MACE-MPA-0 (machine-learned potential) gives Li1 Na1 O4 Pd3 (#44) an isotropic shear modulus μ (Hill approximation) of 32.88 GPa, an E_VRH of 88.95 GPa, a maximum phonon frequency at Γ (simulation cell) of 538.1 cm^-1, a Voigt-Reuss-Hill Poisson ratio ν_VRH of 0.353, an aggregate compressional wave velocity VP of 4.803 km/s and a polycrystalline transverse sound velocity of 2.291 km/s.